Calculated properties

near-surface diffusion of S away from the bulk in Ni/Si-terminated NiSi(111), cell axes b < a < c, 1.3 S per nm², starting at the favoured site 2.15–4.3 Å deep and ending at the favoured site ≤ 2.15 Å deep by RPBE on rescaled rev-vdW-DF2 geometries (remark: not checked against measurements; a host atom moved far off its site; metastable, as a structure with a displaced host atom lies over 1 eV lower; the saddle leads to a state with a displaced host atom; not the effective barrier, as the route passes a lower minimum that would trap the atom) → energy of the saddle point relative to the starting site (without zero-point energy) 0.00 eV
outward diffusion of N at the Si-terminated hexagonal MoSi2(10-11) surface, N coverage 5.6 atoms/nm² (4 per cell), most weakly bound atom moving from its most stable subsurface site (depth ≤ 2.15 Å) to its most stable surface site, the rest staying adsorbed by BEEF-vdW on rescaled rev-vdW-DF2 geometries (remark: not checked against measurements; the layer reconstructs the surface, and other reconstructions may be lower; metastable, as a structure with another adatom moved lies lower; a whole plane shifted sideways, so it may depend on the slab's size; a lower route may have been missed; the saddle leads to a state with another adatom moved; not the effective barrier, as the route passes a lower minimum that would trap the atom) → energy of the saddle point relative to the starting site (without zero-point energy) 0.43 eV
inward diffusion of O at the Al/Co-terminated CoAl(110) surface, the most weakly bound atom of an adsorbed layer of 10.3 O atoms/nm² (7 per cell), with the others left on the surface, from its most stable site up to 2.15 Å deep to that 2.15 to 4.3 Å deep by RPBE on rescaled rev-vdW-DF2 geometries (remark: not checked against measurements; metastable, as a structure with another adatom moved lies lower; not the effective barrier, as the route passes a lower minimum that would trap the atom) → energy of the saddle point relative to the starting site (without zero-point energy) 1.30 eV
Cl diffusing outward at the Mo(111) surface, 1.9 Cl/nm², subsurface (2.15–4.3 Å) → surface, most stable sites by RPBE on rescaled rev-vdW-DF2 geometries (remark: not checked against measurements; the saddle leads to a state with a displaced host atom; not the effective barrier, as the route passes a lower minimum that would trap the atom) → energy of the saddle point relative to the starting site (without zero-point energy) 0.38 eV